DFT results

According to LAK ΔSCF on r2SCAN geometries, an O atom (neighbours Ga at 2.02 Å (which has 5 O), In at 2.11 Å (4 O), In at 2.14 Å (5 O); 2.54 Å from the defect) at an O vacancy (charge 0; the missing O was bonded to 2 In and 2 Ga; nearest metals Ga at 1.6 Å, In at 2.0 Å, In at 2.2 Å, Ga at 2.2 Å and Zn at 3.5 Å) in a-InGaZnO (In:Ga:Zn = 2:3:1) (remark: not checked against measurements; a learned potential made the glass) has a core-level O 1s binding-energy shift (relative to its element's mean in the defect-free film) of -0.26 eV. At the PBEsol ΔSCF on HSE06 geometries level, an O atom (bonded to 2 Si at 1.62 to 1.71 Å with an angle of 167°; 3.8 Å from the defect's centre; 0.1 Å into the amorphous SiO2 from the interface) at a Si vacancy (charge -1; spin moment 1 μB; 3.4 Å into the Si0.75Ge0.25 from the interface) in a stack of SiO₂ on (001)-oriented Si₀.₇₅Ge₀.₂₅ strained to match the silicon lattice (remark: atoms' shifts narrowly missed their lab check; one small model of the interface; the alloy is an ordered stand-in; the mean of any spin-split line; atoms move off their sites; a bond of the stack has broken; the defect has rebonded away from its first site) shows a core-level O 1s binding-energy shift (relative to the mean line inside the amorphous SiO2 without the defect) of -1.73 eV.